Simulation summary

Within r2SCAN, B_Hf in m-hafnium oxide (in its lowest form at each charge) (remark: not checked against measurements) is found to have a relaxation volume ΔV_rel of the 0 charge state of 2.3 Å3. A nearest-neighbor Cl_O–O_i pair in alpha-alumina (No. 167) (in its lowest form at each charge) was studied in HSE06 (remark: not checked against measurements), where its ΔV_rel (q = +1, EF = EV) equals 21.4 Å3, its relaxation volume of the defect with charge +1, electron chemical potential at the CBM equals 29.6 Å3, its sensitivity of the defect formation energy to biaxial tensile strain in the (001) plane, charge state +1, electron chemical potential at the VBM equals -502 meV/%, its dE_f/dε for uniaxial stress ∥ [100] (ε > 0 in tension, q = +1, EF = E_VBM, min. over orientations) equals -244 meV/% and its max. dE_f/dε over orientations (uniaxial stress ∥ [100], tensile ε > 0, q = +1, EF = E_VBM) equals -108 meV/%. Cr_i in 3C-silicon carbide (No. 216) (in the lowest form on its migration path) was studied in HSE06 (remark: not checked against measurements), where its ΔV_rel (q = +1, EF = EV) equals 12.7 Å3 and its relaxation volume of the defect with charge +1, electron chemical potential at the CBM equals 12.3 Å3. Within DD-r2SCAN, Be_Si in alpha-quartz silica (in its lowest form at each charge) (remark: the spin is unsure; depends on the cell's size; not checked against measurements) is found to have a relaxation volume ΔV_rel of the 0 charge state of 9.6 Å3, a strain derivative of the formation energy in charge state 0 under tensile biaxial strain in the (001) plane of -91 meV/%, a dE_f/dε for uniaxial stress ∥ [100] (ε > 0 in tension, q = 0, min. over orientations) of -67 meV/% and a dE_f/dε for uniaxial stress ∥ [100] (ε > 0 in tension, q = 0, max. over orientations) of 11 meV/%. Within r2SCAN, F_i in wurtzite gallium nitride (No. 186) (in its lowest form at each charge) (remark: not checked against measurements) is found to have a ΔV_rel (q = +1, EF = EV) of 11.8 Å3, a relaxation volume of the defect with charge +1, electron chemical potential at the CBM of 17.5 Å3, a sensitivity of the defect formation energy to biaxial tensile strain in the (001) plane, charge state +1, electron chemical potential at the VBM of -106 meV/%, a dE_f/dε for uniaxial stress ∥ [100] (ε > 0 in tension, q = +1, EF = E_VBM, min. over orientations) of -47 meV/% and a max. dE_f/dε over orientations (uniaxial stress ∥ [100], tensile ε > 0, q = +1, EF = E_VBM) of -30 meV/%. A nearest-neighbor W_Hf–V_Hf pair in HZO (No. 7) (an ordered alloy, in its lowest form at each charge) was studied in DD-r2SCAN (remark: not checked against measurements), where its ΔV_rel (q = -2, EF = EV) equals 3.5 Å3, its relaxation volume of the defect with charge -2, electron chemical potential at the CBM equals -0.9 Å3, its sensitivity of the defect formation energy to biaxial tensile strain in the (001) plane, charge state -2, electron chemical potential at the VBM equals -30 meV/% and its rate of change of formation energy with axial tensile strain, stress applied along [100] only, charge -2, electron chemical potential at the valence band maximum equals 16 meV/%.